Computed values

Pd2PuO6 (space group P-31m); r2SCAN; nearest neighbours (Pd–O): 1.99 Å; nearest neighbours (Pu–O): 2.23 Å